Computed values

When A15 Ta₃Sb (DFT-r2SCAN optimised crystal structure) is calculated with HSE06, the resistivity–mean free path product, constant-λ approximation is 31.4 ×10⁻¹⁶ Ω m².
We ran HISS on F occupying the oxygen site in amorphous 1:3:2 In-Ga-Zn oxide (O site originally coordinated by two Ga at 1.82 and 1.88 Å and one Zn at 1.94 Å) (remark: a learned potential made the glass; not checked against measurements; one site in one model; the ion has left its site, so it's more like an interstitial near a neutral vacancy) and found that its (+1/-1) thermodynamic transition level below the conduction band edge is -0.06 eV.
We ran RPBE//rev-vdW-DF2 on the HCl adsorbate on a Ni/Si-terminated NiSi(010) slab (bulk axes b < a < c) (remark: the same calculation in rev-vdW-DF2 missed its lab check) and found that its ΔE_ads (negative for stable adsorption) is 0.13 eV.
We ran r²SCAN on an In atom (with a share of the trapped electrons; neighbours O at 2.14, 2.16, 2.28 and 2.58 Å; nearest metal Zn at 2.55 Å; 3.28 Å from the defect) at interstitial H (charge -1; as a hydroxyl; nearest metals Zn at 2.5 Å, Ga at 2.6 Å, Ga at 2.6 Å, Zn at 2.7 Å and In at 3.0 Å) in amorphous InGaZnO₄ (a-InGaZnO₄) (remark: a learned potential made the glass; it may ionize in a larger cell; metals trap two of the electrons, and in HSE06 such forms are almost never as stable as charge +1; includes a lasting rearrangement of the glass) and found that its Δns in the atomic sphere relative to the same atom without the defect is 0.17.